Simulation summary

We ran r²SCAN+rVV10 on BaLaPt2Sb2 (P-3m1, trigonal) and found that its elastic constant (C11) is 151 GPa, its elastic constant (C12) is 102 GPa, its elastic constant (C13) is 42.3 GPa, its elastic constant (C33) is 94.9 GPa, its elastic constant (C44) is 31.8 GPa and its elastic constant (C14) is 3.0 GPa.